Calculated properties

In the lab, Co2MnGa (Fm-3m) shows an ordered moment of 3 μB (L21, for Mn). When Heusler Co2MnGa in Fm-3m is calculated with AM05, the density of electronic states g(E) within roughly 0.2 eV on either side of the Fermi level is 0.566 states/eV per atom, the ⟨v_F⟩ is 1.875 10⁵ m/s, the spin polarization ratio near the Fermi energy is 74.09 % and the maximum local spin moment is 2.674 μB.
We ran WC on Cr2TaMoC4 in Pmm2 (+1.5% uniaxial strain along [010]) and found that its density of electronic states g(E) within roughly 0.2 eV on either side of the Fermi level is 0.493 states/eV per atom.
We ran optB88-vdW on CrIr4 in I4/m and found that its density of electronic states g(E) within roughly 0.2 eV on either side of the Fermi level is 0.933 states/eV per atom.
We ran PBEsol on AlW4 in I4/m and found that its density of electronic states g(E) within roughly 0.2 eV on either side of the Fermi level is 0.485 states/eV per atom, its Hill-averaged shear modulus G_H is 130.4 GPa, its Hill-averaged Young's modulus is 336.5 GPa, its elastic stiffness coefficient c11 is 433.5 GPa, its elastic stiffness coefficient c12 is 161.6 GPa and its elastic stiffness coefficient c13 is 198.7 GPa.
When Zr₂Si in I4/mcm, no. 140 (+1.2% axial strain in the [110] direction) is calculated with vdW-DF-C09, the density of electronic states g(E) within roughly 0.2 eV on either side of the Fermi level is 0.525 states/eV per atom.
We ran r²SCAN on Nb₂Co₃Al₃ in P4mm, no. 99 and found that its density of electronic states g(E) within roughly 0.2 eV on either side of the Fermi level is 0.676 states/eV per atom.
When HfLi4Zn in F-43m is calculated with vdW-DF-C09, the density of electronic states g(E) within roughly 0.2 eV on either side of the Fermi level is 0.371 states/eV per atom.
When HfRh5 in Cmmm is calculated with M11-L, the density of electronic states g(E) within roughly 0.2 eV on either side of the Fermi level is 0.863 states/eV per atom.